First-principles data

Q: What does HSE give for tetragonal CaRhGeSi₂ [I4mm]?
A: The theoretical bandgap is 0.00 eV.

Task: estimate the HSE result for tetragonal Ti₃Mo₂Rh [P4/mmm].
Answer: theoretical bandgap 0.00 eV

Task: estimate the vdW-DF-cx result for Ta2Mo2CN3 [Pmm2].
Answer: theoretical bandgap 0.00 eV

Q: What does r²SCAN give for monoclinic PtAuBi₃ [P2₁/m]?
A: The theoretical bandgap is 0.00 eV.

Task: estimate the WC result for rhombohedral PdNiO₂ [R3̄m].
Answer: theoretical bandgap 0.00 eV

Task: estimate the HSE result for tetragonal B₂NAs [P4̄m2].
Answer: theoretical bandgap 0.91 eV

Q: What does r2SCAN0 give for trigonal Na₃Cl₂Br [P3̄m1]?
A: The theoretical bandgap is 6.65 eV.

Task: estimate the HSE result for ZrMoN [P4/nmm] (+1% uniaxial strain along [110]).
Answer: theoretical bandgap 0.00 eV

Q: What does HSE give for monoclinic Sr₂Pb₄Sb₃As [Cm]?
A: The theoretical bandgap is 0.35 eV.

Q: What does GGA-PBEsol give for rhombohedral HfTiNiW₃ [R3m]?
A: The theoretical bandgap is 0.00 eV.

Q: What does revM06 give for trigonal GaAl₃AsSb₃ [P3m1] (uniaxial strain ∥ [0001]: +2.4%)?
A: The theoretical bandgap is 1.63 eV.

Q: What does HSE give for rhombohedral Cd₂Al₂O₅ [R3m]?
A: The theoretical bandgap is 1.89 eV.

Task: estimate the DD-RSH-CAM result for M'-type LuTaO₄ (-2.4% isotropic strain within the (100) plane).
Answer: theoretical bandgap 6.79 eV

Q: What does r2SCAN+SOC give for monoclinic BaSr₄N₂S₂ [C2/m]?
A: The theoretical bandgap is 1.15 eV.

Task: estimate the r²SCAN result for Cs2AgCl7 [I4/mmm] (+0.8% uniaxial strain along [001]).
Answer: theoretical bandgap 1.09 eV

Q: What does HSE give for tetragonal Ag₂PtPd [P4/mmm]?
A: The theoretical bandgap is 0.00 eV.